{"formula": "fluorinated monoclinic HfO2(001), with 7.6 bridging F per nm²", "case": "O atom (bonded to N, and to Hf of the surface) of intact adsorbed N2O, coverage 0.95 per nm²", "xc": "r2SCAN ΔSCF on r2SCAN+rVV10 geometries", "remark": "its lab check passed, but had no case like this; one of several forms of this termination; the surface is metastable, as it has a lower form", "O 1s binding energy (referenced to the vacuum level of the adsorbate-free surface, calibrated to one measured line) [eV]": 541.57, "O 1s BE shift from the substrate signal [eV]": 5.13, "initial-state contribution to the substrate-referenced oxygen 1s binding-energy shift [eV]": 3.23, "relaxation contribution to the O 1s chemical shift with respect to the substrate peak [eV]": 1.90}